Computed values

compound & case & theory & remark & workfunction [eV] \\
\hline
Zr2Pt2S4Te3Se & freestanding sheet & PBEsol & - & 4.61 \\
WSe2 & freestanding sheet, at the lattice parameters of TiSe2 & rev-vdW-DF2 & - & 4.65 \\
VPBr & sheet & LDA & doubtful & 4.34 \\
HfTiS2Se2 & freestanding sheet & PBEsol & - & 5.47 \\
TaSn3Se8 & freestanding sheet, under an in-plane biaxial strain of +2% & PBEsol & - & 5.70 \\
IrAsI & freestanding sheet & PBEsol & doubtful & 4.22 \\
Nb3SnSe2S6 & freestanding sheet, under an in-plane biaxial strain of +3% & PBEsol & - & 5.43 \\
MnFeSSe & freestanding sheet & PBEsol & doubtful & 4.50 \\
GeBi2Te4 & freestanding sheet, under an in-plane biaxial strain of +2% & r²SCAN+SOC & doubtful & 5.34 \\
Ta3S5Te & freestanding sheet, under an in-plane biaxial strain of +1% & PBE & doubtful & 5.20 \\
ZnAl2S4 & sheet & HSE06 & doubtful: this k-mesh is coarse for a metal & 6.84 \\
NbWS4 & freestanding sheet, at the lattice parameters of NbWSe4 & PBE+rVV10L & - & 5.99 \\
VSe2 & sheet & PBE & - & 4.99 \\
TaSe2 & freestanding sheet & PBE & - & 5.39 \\
TiSnS4 & freestanding sheet, under an in-plane biaxial strain of -1% & PBEsol & - & 6.52 \\
WReS4 & sheet, +1% uniaxial strain in its plane, at right angles to a shortest lattice vector & PBE+rVV10L & - & 4.39 \\
ZrSSe & freestanding sheet, at the lattice parameters of MoSSe & PBE & doubtful & 5.36 \\
GeIn2Te4 & freestanding sheet, under an in-plane biaxial strain of +0.75% & r2SCAN & - & 5.35 \\
VAsBr & sheet & HSEsol & doubtful: this k-mesh is coarse for a metal & 5.24 \\
HgSiS3 & sheet & rev-vdW-DF2 & doubtful & 5.23 \\
HfPtS2Te2 & freestanding sheet & PBEsol & doubtful & 4.49 \\
TiVP2S6 & freestanding sheet, under an in-plane biaxial strain of -1.6% & PBE & doubtful & 4.15 \\
WPt2Te6 & freestanding sheet & r2SCAN & - & 4.11 \\
NbW2S3Se3 & sheet & rVV10 & doubtful & 5.85 \\
CrTaSe4 & freestanding sheet, uniaxially strained by +1.6% along a shortest lattice vector & HSEsol & doubtful: this k-mesh is coarse for a metal & 5.52 \\
TiMoSe2Te2 & freestanding sheet & HSE03 & doubtful: this k-mesh is coarse for a metal & 4.78 \\
Ga2Se2Te & sheet & HSE06 & doubtful: this k-mesh is coarse for a metal & 4.90 \\
VTaAs2Br2 & freestanding sheet, under an in-plane biaxial strain of -0.5% & PBEsol & doubtful & 3.93 \\
CoO2 & freestanding sheet, in-plane uniaxial ε = +1.6%, ⊥ shortest lattice translation & WC & - & 7.74 \\
SrSiCS & sheet & PBEsol & doubtful & 4.99 \\
ZrTiSe4 & sheet, -1% biaxial strain in its plane & PBE & - & 5.28 \\
NiSBr & freestanding sheet & LDA & - & 5.52 \\